Simulation summary

TaVO4 (I41md) was studied in r2SCAN+U, where its phonon mean free path at 50% cumulative lattice thermal conductivity at room temperature (BTE, r2SCAN+U) equals 57.0 nm and its Γ_4ph/Γ_total of heat-carrying phonons at room temperature (r2SCAN+U, BTE) equals 5.8 %. Within r2SCANh, hexagonal BaPbTi2O6 (P6_3mc, no. 186) is found to have a magnetization M of 0.00 μB per atom. Cu8Si29Se11 (Pmm2) was studied in DFT-r2SCAN, where its magnetization M equals 0.00 μB per atom. Within DFT-PBEsol, cubic Li2PtIn (F-43m, no. 216) is found to have a compression modulus of 82 GPa. cubic GdLu3O6 (Ia-3, no. 206) was studied in DFT-r2SCAN, where its calculated band gap equals 4.09 eV. tetragonal KMo4O6 (P4/mbm, no. 127) was studied in r2SCAN, from the optical spectrum, where its free-carrier plasma frequency ωp equals 2.24 eV. rhombohedral ordered InSe0.25S0.75 (R3m, no. 160) was studied in r2SCAN+rVV10, where its volume equals 27.1 Å³/atom. Fe5Ge6Te6 (P-3m1) (double counting: fixed, bands: r2scan, kelvin: 600) was studied in r2SCAN+DMFT at 600 K with a fixed double counting, where its relative change in resistivity for a tenfold reduction in the assumed scattering rate equals 36 % and its κel (DMFT, PM phase, T = 600 K) equals 4.5 W/(m·K). Within r2SCAN+rVV10, tetragonal Bi2O(SeO3)2 (P4_2/ncm, no. 138) is found to have a volume of 14.2 Å³/atom. tetragonal LuHfPt2Sn2 (I-42d, no. 122) was studied in DFT-r2SCAN, where its ΔEf equals -1.09 eV/atom. A (1 1 0) slab of cubic Ir2Si (Fm-3m, no. 225) was studied in DFT-r2SCAN, where its E_vac − EF equals 5.06 eV. Pt5AlTe2 (I4/mmm) (spin-orbit: if heavy) was studied in the bands' velocities (r2SCAN, with PBEsol's spin-orbit correction), where its ħω_p (r2SCAN, incl. any SOC correction) equals 2.46 eV.